First-principles data

r2SCAN+rVV10 gives the reaction SbH3(g) → SbH2* + H* (dissociative adsorption) at the two atoms of the upper terrace's last dimer (bare Si and bare Si) on otherwise H-covered Si(001)-2×1 with rebonded SB steps (4.73 nm² cell) a d(Sb–Si) at the TS (bond formed) of 2.80 Å, a d(H–Si) at the TS (bond formed) of 2.40 Å, a TS bond length of the Sb–H bond that is cleaved of 2.03 Å and a lower bound on ν‡ (imaginary mode, absolute value) of 299 1/cm.